{"formula": "wurtzite GaN", "sg": "P6_3mc", "case": "(Fe_Ga–As_N) defect complex, charge +2, spin 5/2, about Cs symmetry, nucleus: Ga with 4 N at 1.93 to 1.96 Å, 3.27 Å from the atom with the most spin, mean of 4 alike", "xc": "PBEsol on HSE06 geometries", "remark": "a state with opposed spins is lower; not HSE06's ground state; not a gapped ground state in this method; the isotropic part lacks core polarization", "gallium-69 contact hyperfine constant [MHz]": 12.9, "dipolar hyperfine coupling T(⁶⁹Ga) (A∥ = A_iso + 2T) [MHz]": 1.47}
{"formula": "beta-Ga2O3", "case": "point defect Pd_Ga, charge -1, spin 1, on the Ga site with 6 O at a mean 2.00 Å, about Cs symmetry, nucleus: Ga with 4 O at 1.79 to 1.87 Å, 3.4 Å from the atom with the most spin, mean of 2 alike", "xc": "r2SCAN on HSE06 geometries", "remark": "the isotropic part lacks core polarization; in a test radical the isotropic part was over 25% off the all-electron value", "gallium-69 contact hyperfine constant [MHz]": 13.0, "dipolar hyperfine coupling T(⁶⁹Ga) (A∥ = A_iso + 2T) [MHz]": 1.15}
{"formula": "zinc-blende GaP", "sg": "F-43m", "case": "point defect Ga_P, charge +1, spin 3/2, about Td symmetry, nucleus: Ga with 4 P at 2.35 to 2.37 Å, 5.97 Å from the atom with the most spin, mean of 12 alike", "xc": "r2SCAN on HSE06 geometries", "remark": "the ground state is unsure; the isotropic part lacks core polarization; in a test radical the isotropic part was over 25% off the all-electron value", "gallium-69 contact hyperfine constant [MHz]": 11.8, "dipolar hyperfine coupling T(⁶⁹Ga) (A∥ = A_iso + 2T) [MHz]": 2.09}